Task: estimate the r2SCAN result for vanadium (V, which isn't a vacancy) on Si's site in Si2CN4 (Aea2).
Answer: local moment on the V atom (charge -2, in its PAW sphere) 2.50 μB